Relaxed structures from a DFT study of these cases:
- tris(acetylacetonato)iridium adsorbed on amorphous Si3N4 with 4.3 NH2 and 4.3 NH per nm²
- the reaction N-H* + Ir(acac)3 → N-Ir(acac)2* + Hacac (Ir(acac)3 = tris(acetylacetonato)iridium) on amorphous Si3N4 with 4.3 NH2 and 4.3 NH per nm²

They can include metastable forms and reference structures, such as a clean host or a free molecule. Learned potentials proposed many of the starting structures, and made any amorphous part.

A slab (C15H77IrN92O6Si62), relaxed in r2SCAN+rVV10 with the first 78 atoms held:
253
Lattice="14.8504 0 0 -0.2059 15.6823 0 0 0 32.5" pbc="T T F"
H 13.02 4.703 6
H 5.492 12.544 6
H 11.577 2.737 6.169
H 2.224 5.796 6.18
H 4.048 10.578 6.169
H 9.546 13.637 6.18
H 4.895 0.087 6.398
H 6.408 2.757 6.418
H 12.217 7.928 6.398
H 13.73 10.598 6.418
H 0.223 4.558 6.589
H 7.545 12.399 6.589
H 4.157 3.87 6.727
H 11.479 11.711 6.727
H 0.017 7.137 6.786
H 7.34 14.978 6.786
Si 12.192 3.86 6.898
Si 4.664 11.701 6.898
H 9.923 7.277 7.009
H 2.395 15.118 7.009
H 13.265 0.943 7.178
H 5.736 8.784 7.178
N 12.342 7.451 7.282
N 4.814 15.292 7.282
H 1.965 1.413 7.474
N 8.97 2.868 7.483
N 0.587 4.529 7.536
Si 2.178 5.07 7.478
H 9.287 9.254 7.474
N 1.441 10.709 7.483
N 7.909 12.37 7.536
Si 9.501 12.911 7.478
N 3.631 4.099 7.553
H 8.647 6.42 7.608
H 5.314 6.986 7.606
N 10.953 11.94 7.553
H 1.118 14.262 7.608
H 12.636 14.827 7.606
Si 7.124 2.7 7.714
N 10.98 4.927 7.706
Si 14.446 10.541 7.714
N 3.452 12.768 7.706
N 5.484 6.014 7.828
N 12.807 13.855 7.828
Si 10.975 6.671 7.867
Si 13.918 7.426 7.882
Si 3.447 14.512 7.867
Si 6.389 15.267 7.882
N 8.33 5.551 8.019
N 0.802 13.392 8.019
N 13.073 3.293 8.276
N 5.545 11.134 8.276
N 2.119 1.667 8.433
Si 9.514 4.366 8.401
N 9.441 9.508 8.433
Si 1.986 12.207 8.401
N 6.909 1.189 8.522
Si 13.011 1.568 8.501
N 14.232 9.03 8.522
Si 5.483 9.41 8.501
Si 4.238 5.205 8.708
Si 11.56 13.046 8.708
Si 14.318 4.451 8.774
Si 6.811 5.541 8.783
N 2.79 6.118 8.84
Si 6.79 12.292 8.774
Si 14.133 13.382 8.783
N 10.112 13.959 8.84
Si 9.845 1.893 8.914
N 6.641 3.792 8.904
Si 2.317 9.734 8.914
N 13.964 11.633 8.904
N 11.346 1.037 8.985
N 3.818 8.878 8.985
N 14.023 6.166 9.137
N 6.495 14.007 9.137
N 10.729 7.092 9.543
N 3.201 14.934 9.543
Si 3.128 1.02 9.639
N 14.383 1.169 9.561
Si 0.958 2.193 9.611
Si 10.459 8.866 9.631
N 6.862 9.012 9.557
Si 8.286 10.036 9.616
N 9.853 3.389 9.789
Si 2.904 7.545 9.842
N 2.314 11.235 9.784
Si 10.22 15.386 9.84
N 9.022 0.717 9.899
N 1.501 8.552 9.896
N 4.609 1.694 9.989
Si 5.524 3.095 10.009
N 0.449 3.793 9.994
N 11.944 9.525 10.001
Si 12.863 10.937 10.038
N 7.77 11.633 9.997
Si 7.366 1.072 10.219
Si 14.705 8.928 10.218
N 4.68 4.538 10.343
N 6.427 6.394 10.302
N 11.998 12.375 10.339
N 13.738 14.231 10.312
N 2.128 1.858 10.811
Si 13.815 6.342 10.827
N 9.468 9.706 10.811
Si 6.274 14.172 10.824
Si 14.519 0.031 10.895
Si 6.995 7.878 10.896
N 6.687 2.446 11.143
Si 11.041 6.26 11.097
N 14.101 10.322 11.105
Si 3.504 14.131 11.119
N 6.347 0.093 11.233
N 12.525 5.322 11.267
N 13.686 7.951 11.254
N 4.986 13.176 11.318
Si 2.645 11.271 11.437
Si 10.191 3.417 11.451
Si 5.765 5.351 11.487
N 3.524 7.367 11.461
Si 13.041 13.212 11.504
N 10.834 15.205 11.459
Si 4.975 1.077 11.627
Si 0.71 4.337 11.618
N 0.41 5.975 11.6
N 8.433 7.304 11.613
Si 12.256 8.857 11.617
Si 8.022 12.174 11.625
N 7.725 13.813 11.593
N 0.905 15.148 11.609
N 11.714 2.655 11.823
N 9.98 5.093 11.754
N 4.165 10.494 11.77
N 2.437 12.948 11.759
N 11.083 7.671 12.139
N 3.553 15.569 12.137
N 2.317 4.314 12.23
N 9.623 12.158 12.249
N 13.687 0.735 12.267
Si 11.938 0.941 12.27
Si 2.663 2.635 12.276
N 7.208 4.731 12.309
N 6.165 8.591 12.26
Si 4.421 8.796 12.253
Si 10.01 10.493 12.271
Si 12.742 3.978 12.393
Si 8.543 5.773 12.41
Si 5.192 11.772 12.384
N 14.486 12.602 12.367
Si 0.996 13.627 12.429
N 9.091 2.671 12.528
Si 3.128 5.898 12.527
H 0.546 6.454 12.486
N 1.554 10.52 12.522
Si -0.09 10.921 12.549
Si 10.419 13.754 12.54
H 7.852 14.312 12.466
Si 7.446 3.042 12.558
N 14.403 3.457 12.574
N 11.661 10.173 12.593
N 6.86 11.3 12.58
N 4.31 2.316 12.694
Si 2.138 0.111 12.849
H 4.758 3.22 12.823
Si 9.472 7.944 12.843
N 4.768 5.5 12.862
N 12.069 13.49 12.891
H 9.466 1.942 13.127
Si 14.685 1.875 13.225
H 1.941 9.878 13.203
N 1.601 1.69 13.326
N 8.947 9.524 13.328
Si 7.176 9.715 13.267
H 12.119 10.448 13.456
H 12.379 12.954 13.69
H 5.203 5.606 13.766
N 2.212 6.498 13.835
N 11.317 0.916 13.895
N 9.01 6.619 13.869
N 3.861 8.836 13.902
N 9.476 14.291 13.862
N 1.468 14.479 13.876
N 6.873 2.323 14.004
N 12.314 4.56 13.955
N 4.684 12.01 14.025
H 11.391 4.951 14.074
N 14.073 10.376 14.052
H 5.895 2.252 14.234
H 2.403 7.43 14.181
H 14.115 9.38 14.238
H 3.745 12.337 14.216
H 9.444 15.246 14.181
H 3.994 9.775 14.275
H 4.628 14.778 14.337
H 11.552 0.072 14.406
H 11.704 1.696 14.417
H 8.908 13.642 14.379
H 1.824 5.862 14.513
H 4.352 8.201 14.522
H 9.56 6.24 14.625
H 5.331 12.492 14.635
H 12.576 3.981 14.741
H 1.998 14.126 14.664
N 14.039 1.814 14.834
H 7.444 2.441 14.827
N 6.687 9.567 14.908
H 14.463 10.862 14.853
H 13.824 14.126 14.903
H 13.901 0.863 15.156
H 5.91 10.137 15.213
H 4.538 0.494 15.337
C 4.888 15.234 15.295
H 5.953 15.458 15.315
H 14.667 2.257 15.497
H 7.457 9.651 15.556
H 13.168 12.839 15.922
C 13.504 13.878 15.921
H 2.338 8.95 15.98
H 12.675 14.526 16.205
O 3.253 13.936 16.349
C 4.456 14.371 16.438
O 0.654 13.058 16.801
C -0.166 14.037 16.828
H 3.795 8.882 16.948
C 2.705 8.931 17.008
O 2.721 11.261 17.138
H 6.338 14.516 17.377
H 14.217 0.246 17.478
H 2.333 8.044 17.514
C 5.34 14.115 17.491
C -0.031 15.216 17.57
C 2.3 10.195 17.704
Ir 2.327 13.074 17.911
C 1.029 15.598 18.398
H 2.085 1.834 18.748
C 5.086 13.422 18.681
O 2.068 14.908 18.671
H 0.308 1.821 18.823
C 1.522 10.113 18.864
C 1.209 1.262 19.062
O 3.965 12.944 19.057
H 1.251 9.117 19.184
H 7.115 13.707 19.365
O 1.277 12.406 19.475
C 1.06 11.163 19.664
H 6.399 12.127 19.739
C 6.201 13.198 19.66
H 1.282 1.133 20.144
H 5.891 13.541 20.648
H 14.133 11.399 20.81
C 0.233 10.867 20.88
H 0.044 9.803 21
H 0.747 11.245 21.766

A slab (C15H77IrN92O6Si62), relaxed in r2SCAN+rVV10 with the first 78 atoms held:
253
Lattice="14.8504 0 0 -0.2059 15.6823 0 0 0 32.5" pbc="T T F"
H 13.02 4.703 6
H 5.492 12.544 6
H 11.577 2.737 6.169
H 2.224 5.796 6.18
H 4.048 10.578 6.169
H 9.546 13.637 6.18
H 4.895 0.087 6.398
H 6.408 2.757 6.418
H 12.217 7.928 6.398
H 13.73 10.598 6.418
H 0.223 4.558 6.589
H 7.545 12.399 6.589
H 4.157 3.87 6.727
H 11.479 11.711 6.727
H 0.017 7.137 6.786
H 7.34 14.978 6.786
Si 12.192 3.86 6.898
Si 4.664 11.701 6.898
H 9.923 7.277 7.009
H 2.395 15.118 7.009
H 13.265 0.943 7.178
H 5.736 8.784 7.178
N 12.342 7.451 7.282
N 4.814 15.292 7.282
H 1.965 1.413 7.474
N 8.97 2.868 7.483
N 0.587 4.529 7.536
Si 2.178 5.07 7.478
H 9.287 9.254 7.474
N 1.441 10.709 7.483
N 7.909 12.37 7.536
Si 9.501 12.911 7.478
N 3.631 4.099 7.553
H 8.647 6.42 7.608
H 5.314 6.986 7.606
N 10.953 11.94 7.553
H 1.118 14.262 7.608
H 12.636 14.827 7.606
Si 7.124 2.7 7.714
N 10.98 4.927 7.706
Si 14.446 10.541 7.714
N 3.452 12.768 7.706
N 5.484 6.014 7.828
N 12.807 13.855 7.828
Si 10.975 6.671 7.867
Si 13.918 7.426 7.882
Si 3.447 14.512 7.867
Si 6.389 15.267 7.882
N 8.33 5.551 8.019
N 0.802 13.392 8.019
N 13.073 3.293 8.276
N 5.545 11.134 8.276
N 2.119 1.667 8.433
Si 9.514 4.366 8.401
N 9.441 9.508 8.433
Si 1.986 12.207 8.401
N 6.909 1.189 8.522
Si 13.011 1.568 8.501
N 14.232 9.03 8.522
Si 5.483 9.41 8.501
Si 4.238 5.205 8.708
Si 11.56 13.046 8.708
Si 14.318 4.451 8.774
Si 6.811 5.541 8.783
N 2.79 6.118 8.84
Si 6.79 12.292 8.774
Si 14.133 13.382 8.783
N 10.112 13.959 8.84
Si 9.845 1.893 8.914
N 6.641 3.792 8.904
Si 2.317 9.734 8.914
N 13.964 11.633 8.904
N 11.346 1.037 8.985
N 3.818 8.878 8.985
N 14.023 6.166 9.137
N 6.495 14.007 9.137
N 10.729 7.092 9.543
N 3.201 14.934 9.543
Si 3.136 1.027 9.638
N 14.387 1.163 9.556
Si 0.958 2.192 9.613
Si 10.462 8.867 9.627
N 6.861 9.014 9.558
Si 8.286 10.037 9.615
N 9.857 3.39 9.787
Si 2.904 7.546 9.834
N 2.328 11.233 9.786
Si 10.222 15.387 9.838
N 9.026 0.711 9.893
N 1.501 8.55 9.892
N 4.606 1.707 10.044
Si 5.552 3.101 10.043
N 0.443 3.787 9.997
N 11.946 9.524 9.997
Si 12.867 10.935 10.039
N 7.769 11.634 10
Si 7.378 1.088 10.222
Si 14.705 8.922 10.215
N 4.679 4.535 10.344
N 6.409 6.395 10.312
N 12 12.373 10.344
N 13.744 14.223 10.316
N 2.137 1.863 10.808
Si 13.802 6.339 10.827
N 9.473 9.709 10.806
Si 6.271 14.184 10.822
Si 14.516 0.028 10.894
Si 6.986 7.876 10.891
N 6.783 2.483 11.103
Si 11.026 6.255 11.098
N 14.115 10.322 11.093
Si 3.499 14.104 11.108
N 6.351 0.108 11.244
N 12.51 5.319 11.268
N 13.681 7.95 11.252
N 4.985 13.165 11.283
Si 2.656 11.255 11.443
Si 10.175 3.411 11.45
Si 5.717 5.375 11.51
N 3.521 7.372 11.453
Si 13.046 13.206 11.511
N 10.837 15.207 11.458
Si 4.94 1.024 11.643
Si 0.703 4.334 11.621
N 0.389 5.967 11.603
N 8.427 7.309 11.606
Si 12.251 8.852 11.612
Si 8.028 12.186 11.622
N 7.72 13.823 11.594
N 0.901 15.143 11.614
N 11.706 2.652 11.815
N 9.955 5.092 11.752
N 4.183 10.491 11.8
N 2.433 12.932 11.764
N 11.078 7.669 12.137
N 3.55 15.516 12.148
N 2.313 4.326 12.225
N 9.631 12.169 12.24
N 13.689 0.742 12.259
Si 11.939 0.942 12.267
Si 2.694 2.662 12.255
N 6.168 8.593 12.264
Si 4.416 8.786 12.263
Si 10.017 10.504 12.259
Si 12.733 3.967 12.386
N 7.16 4.753 12.35
Si 8.516 5.779 12.408
Si 5.202 11.804 12.389
N 14.489 12.588 12.378
Si 0.993 13.62 12.428
N 9.082 2.663 12.53
Si 3.104 5.925 12.53
H 0.537 6.434 12.495
N 1.563 10.5 12.523
Si -0.08 10.905 12.54
Si 10.429 13.762 12.543
H 7.837 14.321 12.468
Si 7.435 3.062 12.566
N 14.397 3.452 12.585
N 11.665 10.176 12.582
N 6.872 11.315 12.591
N 4.353 2.336 12.661
Si 2.142 0.114 12.84
Si 9.468 7.955 12.829
N 4.751 5.667 12.901
N 12.08 13.501 12.897
Si 14.704 1.866 13.228
H 9.498 2.016 13.192
Si 7.173 9.725 13.225
H 1.966 9.876 13.212
N 1.63 1.7 13.312
N 8.947 9.541 13.312
H 12.12 10.43 13.452
H 4.415 2.184 13.667
H 5.027 5.111 13.7
H 12.411 13.027 13.725
N 2.107 6.508 13.8
N 11.325 0.928 13.896
N 12.275 4.534 13.949
N 9.002 6.634 13.865
N 3.828 8.773 13.905
N 9.497 14.292 13.876
N 1.463 14.48 13.879
H 11.327 4.872 14.044
N 14.074 10.322 14.026
N 4.719 12.296 13.975
N 6.906 2.402 14.059
H 3.727 12.437 14.114
H 2.266 7.441 14.152
H 14.173 9.33 14.207
H 9.42 15.256 14.156
H 8.861 13.663 14.336
H 11.528 0.08 14.414
H 11.726 1.699 14.42
H 4.106 7.941 14.414
H 4.223 9.564 14.405
H 5.7 0.36 14.5
H 6.072 2.692 14.546
H 1.893 5.846 14.531
H 9.583 6.249 14.595
H 2.017 14.122 14.642
H 7.638 2.229 14.733
H 12.523 3.932 14.723
H 5.102 11.727 14.72
H 4.469 14.61 14.749
N 14.099 1.742 14.848
N 6.548 9.659 14.842
H 14.39 10.826 14.845
H 0.156 4.487 14.886
H 6.83 5.83 14.984
H 13.869 0.785 15.09
H 6.395 8.713 15.168
C 4.964 15.447 15.239
H 14.793 2.065 15.516
H 7.178 10.104 15.5
H 5.628 6.806 15.825
O 4.329 1.878 15.873
C 0.036 4.842 15.908
H 14.596 5.893 15.895
H 5.707 15.01 15.915
C 6.439 6.092 15.972
C 4.244 0.609 16.056
O 2.057 3.704 16.282
H 14.058 4.284 16.355
O 4.681 4.608 16.372
H 7.254 6.552 16.527
C 1.269 4.609 16.729
C 5.895 4.885 16.668
H 3.177 14.576 16.92
C 3.188 15.658 16.969
Ir 3.692 3.141 17.317
C 6.723 4.16 17.534
H 7.734 4.529 17.635
C 1.428 5.36 17.9
C 2.588 0.556 17.95
H 0.668 6.107 18.086
O 2.572 1.789 18.286
C 6.402 3.026 18.288
H 0.421 15.516 18.326
O 5.26 2.46 18.36
H 1.683 14.324 18.659
C 1.429 15.379 18.728
H 7.569 1.33 18.825
O 3.382 4.388 18.848
C 2.422 5.229 18.869
C 7.458 2.372 19.13
H 8.418 2.875 19.052
H 1.618 0.012 19.77
H 1.619 6.855 20.041
C 2.41 6.11 20.083
H 7.135 2.367 20.173
H 3.376 6.608 20.18
H 2.276 5.494 20.974

A slab (C15H77IrN92O6Si62), relaxed in r2SCAN+rVV10 with the first 78 atoms held:
253
Lattice="14.8504 0 0 -0.2059 15.6823 0 0 0 32.5" pbc="T T F"
H 13.02 4.703 6
H 5.492 12.544 6
H 11.577 2.737 6.169
H 2.224 5.796 6.18
H 4.048 10.578 6.169
H 9.546 13.637 6.18
H 4.895 0.087 6.398
H 6.408 2.757 6.418
H 12.217 7.928 6.398
H 13.73 10.598 6.418
H 0.223 4.558 6.589
H 7.545 12.399 6.589
H 4.157 3.87 6.727
H 11.479 11.711 6.727
H 0.017 7.137 6.786
H 7.34 14.978 6.786
Si 12.192 3.86 6.898
Si 4.664 11.701 6.898
H 9.923 7.277 7.009
H 2.395 15.118 7.009
H 13.265 0.943 7.178
H 5.736 8.784 7.178
N 12.342 7.451 7.282
N 4.814 15.292 7.282
H 1.965 1.413 7.474
N 8.97 2.868 7.483
N 0.587 4.529 7.536
Si 2.178 5.07 7.478
H 9.287 9.254 7.474
N 1.441 10.709 7.483
N 7.909 12.37 7.536
Si 9.501 12.911 7.478
N 3.631 4.099 7.553
H 8.647 6.42 7.608
H 5.314 6.986 7.606
N 10.953 11.94 7.553
H 1.118 14.262 7.608
H 12.636 14.827 7.606
Si 7.124 2.7 7.714
N 10.98 4.927 7.706
Si 14.446 10.541 7.714
N 3.452 12.768 7.706
N 5.484 6.014 7.828
N 12.807 13.855 7.828
Si 10.975 6.671 7.867
Si 13.918 7.426 7.882
Si 3.447 14.512 7.867
Si 6.389 15.267 7.882
N 8.33 5.551 8.019
N 0.802 13.392 8.019
N 13.073 3.293 8.276
N 5.545 11.134 8.276
N 2.119 1.667 8.433
Si 9.514 4.366 8.401
N 9.441 9.508 8.433
Si 1.986 12.207 8.401
N 6.909 1.189 8.522
Si 13.011 1.568 8.501
N 14.232 9.03 8.522
Si 5.483 9.41 8.501
Si 4.238 5.205 8.708
Si 11.56 13.046 8.708
Si 14.318 4.451 8.774
Si 6.811 5.541 8.783
N 2.79 6.118 8.84
Si 6.79 12.292 8.774
Si 14.133 13.382 8.783
N 10.112 13.959 8.84
Si 9.845 1.893 8.914
N 6.641 3.792 8.904
Si 2.317 9.734 8.914
N 13.964 11.633 8.904
N 11.346 1.037 8.985
N 3.818 8.878 8.985
N 14.023 6.166 9.137
N 6.495 14.007 9.137
N 10.729 7.092 9.543
N 3.201 14.934 9.543
Si 3.139 1.025 9.628
N 14.387 1.173 9.563
Si 0.964 2.195 9.616
Si 10.457 8.867 9.637
N 6.859 9.004 9.556
Si 8.28 10.032 9.613
N 9.86 3.392 9.787
Si 2.899 7.545 9.838
N 2.328 11.231 9.787
Si 10.227 15.388 9.836
N 9.029 0.708 9.891
N 1.498 8.552 9.894
N 4.623 1.683 9.999
Si 5.544 3.094 10.039
N 0.453 3.795 9.994
N 11.927 9.549 10.042
Si 12.872 10.941 10.039
N 7.764 11.627 9.997
Si 7.382 1.081 10.216
Si 14.7 8.927 10.222
N 4.678 4.532 10.344
N 6.42 6.382 10.316
N 12 12.374 10.341
N 13.729 14.236 10.313
N 2.148 1.865 10.808
Si 13.8 6.342 10.82
N 9.459 9.702 10.809
Si 6.272 14.181 10.826
Si 14.512 0.034 10.896
Si 6.983 7.87 10.893
N 6.793 2.481 11.092
Si 11.027 6.262 11.104
N 14.093 10.318 11.108
Si 3.495 14.095 11.099
N 13.673 7.947 11.241
N 6.357 0.109 11.252
N 12.512 5.324 11.275
N 4.98 13.16 11.268
Si 10.187 3.416 11.448
Si 5.723 5.364 11.511
N 3.514 7.365 11.458
Si 2.643 11.253 11.452
Si 13.037 13.213 11.508
N 10.845 15.215 11.455
Si 4.927 1.009 11.613
Si 0.711 4.345 11.616
N 0.399 5.981 11.592
N 8.426 7.302 11.611
Si 12.269 8.871 11.641
Si 8.022 12.175 11.621
N 7.709 13.808 11.603
N 0.894 15.147 11.615
N 11.713 2.656 11.819
N 9.96 5.094 11.763
N 4.174 10.493 11.816
N 2.424 12.933 11.754
N 11.077 7.677 12.142
N 3.548 15.509 12.138
N 2.312 4.327 12.238
N 9.633 12.167 12.223
N 13.695 0.748 12.272
Si 11.943 0.947 12.273
Si 2.694 2.66 12.261
N 6.158 8.584 12.259
Si 4.408 8.784 12.267
Si 10.015 10.504 12.256
N 14.479 12.589 12.349
Si 12.74 3.973 12.39
N 7.166 4.748 12.378
Si 8.521 5.779 12.426
Si 5.202 11.808 12.387
Si 0.985 13.616 12.417
N 9.09 2.654 12.518
Si 7.449 3.064 12.54
Si 3.106 5.919 12.545
H 0.508 6.475 12.469
N 1.55 10.508 12.533
Si 10.421 13.767 12.528
H 7.858 14.274 12.496
N 4.342 2.333 12.583
N 14.405 3.469 12.572
Si -0.1 10.899 12.569
N 6.866 11.294 12.585
N 11.672 10.174 12.667
Si 2.145 0.11 12.834
Si 9.458 7.96 12.831
N 4.758 5.66 12.897
N 12.066 13.495 12.9
Si 14.701 1.889 13.222
H 9.497 2.052 13.224
Si 7.172 9.708 13.228
H 1.958 9.841 13.179
N 1.623 1.696 13.315
N 8.949 9.543 13.312
H 4.798 2.587 13.453
H 5.09 5.188 13.726
H 11.731 10.012 13.672
H 12.316 12.885 13.67
N 9.422 14.353 13.794
N 11.357 0.927 13.915
N 2.177 6.447 13.88
N 8.994 6.644 13.875
N 3.791 8.769 13.895
N 1.483 14.469 13.872
N 6.753 2.484 14.026
N 12.3 4.524 13.964
N 4.749 12.371 13.954
H 11.351 4.848 14.088
N 14.227 10.218 14.059
H 3.797 12.692 14.06
H 9.591 15.287 14.142
H 6.862 1.494 14.214
H 2.088 7.412 14.151
H 1.529 5.82 14.327
H 11.64 0.098 14.428
H 11.749 1.721 14.413
H 11.842 7.487 14.357
H 3.99 7.924 14.418
H 4.183 9.546 14.418
H 13.384 10.505 14.534
H 9.227 13.695 14.534
H 9.541 6.285 14.644
H 2.086 14.078 14.581
H 12.584 3.921 14.726
H 0.118 10.144 14.744
H 5.017 11.774 14.726
N 14.06 1.872 14.834
H 7.06 2.997 14.843
N 6.567 9.583 14.848
H 13.387 14.314 14.845
H 7.48 12.331 14.925
H 13.312 8.071 15.087
H 6.327 8.629 15.089
H 13.918 0.94 15.2
C 12.342 7.63 15.321
H 14.673 2.359 15.478
H 7.261 9.9 15.517
H 12.473 6.647 15.765
O 11.652 9.797 15.927
C 7.37 12.694 15.946
H 7.012 13.723 15.926
C 13.64 14.277 15.907
H -0.149 14.483 16.018
C 11.567 8.545 16.211
O 12.04 12.604 16.222
O 9.43 11.631 16.311
H 6.596 12.089 16.428
H 13.062 15.054 16.42
C 13.232 12.972 16.514
C 8.644 12.553 16.724
H 10.8 6.913 17.299
C 10.815 7.994 17.254
Ir 11.122 11.18 17.304
C 14.125 12.297 17.355
H 0.269 12.715 17.417
C 8.849 13.401 17.82
H 8.083 14.146 17.988
C 13.878 11.17 18.147
C 10.093 8.659 18.248
O 12.753 10.587 18.302
O 10.084 9.917 18.461
H 0.32 9.538 18.578
O 10.878 12.554 18.735
C 9.899 13.374 18.737
C 0.147 10.556 18.935
H 1.07 11.124 18.85
H 8.195 8.127 19.043
H 9.371 6.8 19.078
C 9.245 7.873 19.204
H 10.86 14.946 19.804
H 9.085 15.039 19.846
C 9.938 14.365 19.864
H 14.705 10.481 19.983
H 9.491 8.157 20.228
H 9.958 13.83 20.815
